First-principles data

Ca5BiPO2 (Cm) by DFT-LDA (remark: doubtful: it includes the strain energy of another functional's geometry) → E_form -2.0 eV atom⁻¹
Ca3O3S4Ta2 (#173) by hybrid DFT (HSE06) → E_form -2.2 eV atom⁻¹
NdCuGa3 (I4mm) by DFT (PBEsol) → E_form -0.5 eV atom⁻¹
RbCaCO3F (P-6m2) by DFT-LDA (remark: doubtful: it includes the strain energy of another functional's geometry) → E_form -2.6 eV atom⁻¹
AlBi2In4P3 (#119) by vdW-DF2 → E_form -0.1 eV atom⁻¹
NbRu2CoAl2 (Pmma) by DFT (PBEsol) → E_form -0.5 eV atom⁻¹
In4GaAs4Sb (R3m) by WC (remark: doubtful: it includes the strain energy of another functional's geometry) → E_form -0.2 eV atom⁻¹
ordered YGa0.5Al0.5N2 (#12) by DFT (PBEsol) → E_form -1.2 eV atom⁻¹
CsNa2Se3TaTe (#8) by SevenNet-0+D3(BJ) (machine-learned potential) (remark: doubtful: it relaxed to a cell whose proportions differ from the given one's by over 8%) → E_form -0.9 eV atom⁻¹
Ag5Ni4 (#139) by DFT (r2SCAN) → E_form 0.1 eV atom⁻¹
NO3Sc4 (#221) by DFT-LDA → E_form -3.2 eV atom⁻¹
Ir7Ni2 (#162) by hybrid DFT (HSE06) → E_form 0.1 eV atom⁻¹
Au4Bi4Cu (#121) by hybrid DFT (HSE06) → E_form 0.1 eV atom⁻¹
Ba2Cu3Se2Te2 (#139) by DFT (PBEsol) → E_form -0.7 eV atom⁻¹
ordered Mo0.25W0.75Te2 (#2) by optB88-vdW (remark: doubtful: it includes the strain energy of another functional's geometry) → E_form -0.1 eV atom⁻¹
Ge3Pt2Zr (#139) by BEEF-vdW (remark: doubtful: it includes the strain energy of another functional's geometry) → E_form -0.4 eV atom⁻¹
BaHfO6P2 (#148) by DFT (r2SCAN) → E_form -2.8 eV atom⁻¹
InO3Sc (#160) by SevenNet-l3i5+D3(BJ) (machine-learned potential) → E_form -2.5 eV atom⁻¹
C4H12I2CuN20 (#104) by rVV10 → E_form 0.0 eV atom⁻¹
BiCd2O6Sb (#148) by DFT (r2SCAN) → E_form -1.4 eV atom⁻¹
LaIr2Ga2 (I4/mmm) by SOGGA → E_form -0.7 eV atom⁻¹
Hg4Mg2PbTe7 (#160) by mBEEF (remark: doubtful: it includes the strain energy of another functional's geometry) → E_form -0.5 eV atom⁻¹
SnSi3Te8 (C2) by MACE-MPA-0 (machine-learned potential) → E_form -0.1 eV atom⁻¹
BaMgGa4 (P6/mmm) by DFT-LDA (remark: doubtful: it includes the strain energy of another functional's geometry) → E_form -0.4 eV atom⁻¹
ordered Mo0.5W0.5B2 (#166), R-3m order with 0% unlike pairs by LAK (remark: doubtful: it includes the strain energy of another functional's geometry) → E_form -0.4 eV atom⁻¹
Zr3Ti2VPd2 (C2) by DFT (PBEsol) → E_form -0.3 eV atom⁻¹
Mn3Pt (Pm-3n) by WC (remark: not the ground state) → E_form 0.1 eV atom⁻¹
InZr2 (#63) by hybrid DFT (HSE06) → E_form -0.3 eV atom⁻¹
LaTlSeTe (R3m) by AM05 → E_form -1.3 eV atom⁻¹
Sr2HfPbSe6 (P4mm) by DFT (r2SCAN) → E_form -1.2 eV atom⁻¹
RuTa5W4 (#123) by PET-OMat-S (machine-learned potential) → E_form -0.2 eV atom⁻¹
Ag5Sn (#155) by hybrid DFT (HSE06) (remark: doubtful: it includes the strain energy of another functional's geometry) → E_form 0.0 eV atom⁻¹